First-principles data

r2SCAN predicts that MgBeSe2 (I-42d) has a calculated VBM–CBM gap of 3.3 eV.